Simulation summary

VSiF₇ (space group C2/c, monoclinic) by r2SCAN+U+rVV10 -> mass density 3.24 g/cm^3, energy above the convex hull of competing phases 49 meV/atom
Ni₂TiSiO₆ (space group P1̄, triclinic) by r2SCAN+U -> mass density 4.69 g/cm^3, energy above the convex hull of competing phases 31 meV/atom
YRu₃P₄ (space group P2₁/c, monoclinic), spin polarisation off by r2SCAN+rVV10 -> mass density 7.06 g/cm^3, cohesive energy (E_coh) 5.73 eV/atom, DOS at the Fermi level 0.296 per eV per atom
Zr₂WRe₃ (space group P6₃/mmc, hexagonal) by DFT-PBEsol -> mass density 14.73 g/cm^3, energy above the convex hull of competing phases 12 meV/atom, DOS at the Fermi level 0.96 per eV per atom